Calculated properties

Crystal	Symmetry	System	Method	Result
Fe3Ni5	R-3m, no. 166	P = 2.5 GPa	MS-B86bl	density of states within about 0.2 eV of the Fermi energy 0.791 states/eV per atom; spin polarization near the Fermi level -60.96 %; maximum local spin moment 2.623 μ_B
ZrTi3Se12	Cm	+1% uniaxial strain along [100]	HSE06+D3	calculated energy gap 0.77 eV
Ti5NbIr6	Immm	-	r²SCAN+rVV10	atomic volume 14.9 Å^3/atom
SnBi2ZrO6	R3, no. 146	[0001], [1-100] shear strain component = +3%	r²SCAN50	calculated energy gap 5.07 eV